Calculated properties

Y₄Ag₂ZnAl (101̄0) (space group R3̄m, #166), 5.8 Å slab by rev-vdW-DF2 -> work function Φ 3.53 eV